Simulation summary

Formula, Space group, Case, lab value, Method, Remark, Result
CaF2 (calcium fluoride), P4_2/mnm, -, -, PBE, -, hole effective mass (harmonic mean over directions) 4.762 m_e
M'-lutetium tantalate, -, +2% biaxial strain in the (001) plane, -, PBEsol, doubtful, hole effective mass (harmonic mean over directions) 1.904 m_e
MgLa2TiO6, P2_1/c, at 9 GPa, -, vdW-DF2, -, hole effective mass (harmonic mean over directions) 1.191 m_e
Cu2ScAlO4, P-6m2, "+3% biaxial strain in the (11-20) plane, other dimensions held", -, PBEsol, doubtful, hole effective mass (harmonic mean over directions) 2.448 m_e
B4PN3, P-43m, -, -, r²SCAN, -, hole effective mass (harmonic mean over directions) 0.404 m_e
ordered MoSe0.5S1.5, -, "2D form, +1.6% uniaxial strain along a shortest lattice vector", -, PBEsol, -, "hole effective mass (harmonic mean over directions) 0.578 m_e; ΔE vs. the undeformed cell 2.636 meV/atom; σ2D (uniaxial, tensile positive) 1.913 N/m"
Li2TaNbO6, R-3, -, -, vdW-DF, -, hole effective mass (harmonic mean over directions) 1.862 m_e; polycrystalline shear modulus in the Voigt-Reuss-Hill approximation 94.15 GPa; Young's modulus E in the Hill approximation 229.8 GPa; elastic stiffness constant C11 253.8 GPa; elastic stiffness constant C12 45.98 GPa
ordered Ta1.5Nb0.5O5, Amm2, +0.5% uniaxial strain along [100], -, PBE, doubtful, hole effective mass (harmonic mean over directions) 8.952 m_e
ordered ZnS0.4Te0.6, R3m, "-2.25% uniaxial strain along [1-100], other dimensions held", -, PBEsol, doubtful: the gap is so narrow that the bands may be inverted, hole effective mass (harmonic mean over directions) 0.190 m_e
zinc-blende AlP, F-43m, +1.2% uniaxial strain along [110], -, PBE, -, hole effective mass (harmonic mean over directions) 0.345 m_e; ΔE vs. the undeformed cell 1.144 meV/atom; applied uniaxial stress (σ > 0 for tension) 1.461 GPa
ScIn3O6, R32, R32 order with 50% unlike pairs, -, WC, doubtful, hole effective mass (harmonic mean over directions) 1.929 m_e
B3 aluminum antimonide, -, -, hole mass 0.4 m_e (mean value), PBEsol, -, hole effective mass (harmonic mean over directions) 0.174 m_e